Computed values

Er7Ni2Te2(011) (space group Imm2) by DFT (r2SCAN) -> non-dissociative NH3 adsorption energy with the r2SCAN functional -0.94 eV
Mg3Nb2O8 (space group C2/c) by DD-RSH-CAM with spin-orbit coupling -> computed DD-RSH-CAM Eg(min. direct) − Eg(fundamental) 0.10 eV